DFT results

Al-doped rutile TiO2 with 4 Al replacing Ti and 2 O vacancies per 12 formula units, one quasi-random cell, stress-free, space group Pm, the ideal rutile cell's axes a ≤ b by PBEsol (remark: the same calculation in r2SCAN+rVV10 missed its lab check; undoped rutile TiO2 comes out much too soft) -> wavenumber of the soft transverse optical phonon polarised along a 53 cm-1, soft phonon frequency for polarization along b 53 cm-1, polar soft-mode frequency ωSM along c 184 cm-1, soft-mode share of the a-axis lattice permittivity 0.25, relative contribution of the soft mode to the lattice dielectric constant along b 0.25, Δε_soft/ε_ion along c 0.13
gas-phase ion-pair formation e⁻ + Ti(MeCp)F3 → TiF3⁻ + MeCp⁺ + e⁻ by B2GP-PLYP-D3(BJ)//ωB97X-D3(BJ) (remark: not checked against measurements; a ground state's spin is unsure) -> thermochemical threshold at 0 K 10.27 eV
wet-etch step in which aqueous OH⁻ breaks the Si-H bond of the silicon model cluster SiH(SiH3)2-H, with 4 extra explicit water molecules and 1 M etchant, via an associative route other than the lowest route identified by DLPNO-CCSD(T)/CBS//B3LYP-D4 plus ωB97M-V/SMD solvation (remark: this method missed its lab check) -> Gibbs free energy of activation ΔG‡ at 25 °C for the greatest climb from the reactants or any previously reached minimum 86.8 kJ mol⁻¹
underdense amorphous InGaZnO4 of density 4.75 g/cm³, O atom (bonded to 1 In, 1 Ga and 2 Zn; 3.12 Å from the defect) at an O vacancy (charge 0; the missing O was bonded to 3 In and 1 Ga; nearest metals In at 1.6 Å, In at 2.2 Å, In at 2.5 Å, Ga at 2.6 Å and Zn at 3.4 Å) by HSE06 on r²SCAN geometries (remark: such values missed their lab check; a learned potential made the glass; the sign means little, as η is near 1) -> ¹⁷O quadrupolar coupling constant C_Q 2.82 MHz
4H-silicon carbide, vacancy-O pair (V_C–O_C), energetically preferred configuration in each charge state by r²SCAN (remark: not checked against measurements) -> lowest principal value of the force dipole tensor at defect charge q = 0 (positive when it dilates the crystal) -24.8 eV, P2 (q = 0), elastic dipole tensor eigenvalue with P1 ≤ P2 ≤ P3 (positive for expansion) 3.7 eV, elastic dipole tensor, max. principal value (q = 0, > 0 for expansion) 15.2 eV
amorphous 3:1:1 indium-gallium-zinc oxide, H atom (neighbours In at 1.86 Å (which has 4 O), Zn at 2.05 Å (3 O); nearest O at 2.73 and 2.82 Å) at an O vacancy holding two H (charge +2; as one H on metal and a hydroxyl; the missing O was bonded to 2 In and 2 Zn; nearest metals In at 2.0 Å, Zn at 2.2 Å, In at 2.4 Å, Zn at 2.7 Å and Zn at 3.1 Å) by LAK on r²SCAN geometries (remark: such values missed their lab check, which had only other elements; a learned potential made the glass) -> C_Q(²H) 0.040 MHz, η (EFG) 0.53
the reaction Mo(CO)6* → Mo(CO)5* + CO* on Si-terminated Mo3Si(110) by harmonic transition-state theory on rev-vdW-DF2 (remark: this method missed its lab check on barriers) -> log10 k_fwd (s⁻¹) at 200 °C 4.9, log10 k_fwd (s⁻¹) at 300 °C 6.1, log10 k_fwd (s⁻¹) at 400 °C 7.0, log10 γ at 300 °C, γ = reaction probability per gas-surface collision -7.4
non-crystalline HfO2 with 6.7 surface OH groups per square nanometer, tetrakis(ethylmethylamido)hafnium adsorbed on a full inhibitor layer of acetylacetone (enol) (bound by Hacac + OH* → C5H7O2* + H2O; 3.3 per nm²), less one molecule per cell,, 10 Pa gas pressure, 1.19 nm² cell by transition-state theory on r²SCAN+rVV10 (remark: not checked against measurements; crowded by its periodic images; one patch of a glass that a learned potential made; with estimated vibrations) -> log₁₀ of the equilibrium fractional surface coverage of the undissociated molecule at 250 °C, reactions excluded -8.1
free pair of neutral neon and rhodium atoms, lowest electronic state found, classical scattering, repulsive part of the potential, vs. center-of-mass energy by scalar-relativistic r²SCAN (remark: not checked against measurements) -> elastic momentum-transfer cross section Qm at 100 eV 3.15 Å², elastic momentum-transfer cross section Qm at 300 eV 1.84 Å², elastic momentum-transfer cross section Qm at 1000 eV 0.926 Å², elastic momentum-transfer cross section Qm at 3000 eV 0.436 Å²
first intermediate in the aqueous cleavage of the Ti-N bond of Ti(OH)3-NHTi(OH)3 (a cluster model of the oxidised surface of a nitride of Ti) by HF2⁻, 3 further explicit waters, etchant at 1 mol/L, a path on which the metal first binds the new group; at this point: with the bond whole and a new group other than water on the metal by ωB97M-V/SMD//B3LYP-D4 -> Wiberg index of the scissile Ti–N bond to the leaving group 0.47, charge of the central Ti in Knizia's intrinsic atomic orbital scheme 1.44 e, IAO atomic charge on the departing N atom -0.97 e, Wiberg bond index of the newly formed Ti–F bond 0.60
free pair of neutral magnesium and manganese atoms, spin treatment: unrestricted, state: lowest found by scalar-relativistic r²SCAN -> ⟨S²⟩(R = 2.8 Å) 8.78, ⟨S²⟩(R = 3 Å) 8.80
c-silicon, Mn interstitial (Mn_i), energetically preferred configuration in each charge state by DD-r²SCAN -> lowest principal value of the force dipole tensor at defect charge q = 0 (positive when it dilates the crystal) 1.0 eV, P2 (q = 0), elastic dipole tensor eigenvalue with P1 ≤ P2 ≤ P3 (positive for expansion) 1.0 eV, elastic dipole tensor, max. principal value (q = 0, > 0 for expansion) 3.1 eV
fragmentation of adsorbed Ni(CO)3 into Ni(CO)2 and CO adspecies on Si-terminated NiSi2(111) by RPBE//rev-vdW-DF2 (remark: this method puts whole depositions too far uphill) -> reaction energy E_rxn, non-interacting separate adsorbates 0.21 eV
reaction Si3H8* → SiH3SiHSiH3* + H* on Ru/Si-terminated CsCl-type RuSi(110) precovered with 1.2 dmbd per nm², 1.7 nm² cell, dmbd: 2,3-dimethylbutadiene by harmonic transition-state theory on rev-vdW-DF2 (remark: this method missed its lab check on clean surfaces' barriers; the surface itself rearranges) -> log10(sr) at 300 °C, with sr the reactive sticking coefficient without blocking by the layer 0.0
gas-phase reaction Pt(MeCp)(CH3)3 → Pt(CH3)3 + MeCp by CCSD(T)//PBE0-D3(BJ) (remark: not checked against measurements) -> ΔHr(T = 298 K) 321.6 kJ mol⁻¹
LaNi2Sn2 (I4/mmm, #139), r2SCAN-relaxed structure by HSE06 -> vF (Fermi-surface average) 7.21 ×10⁵ m/s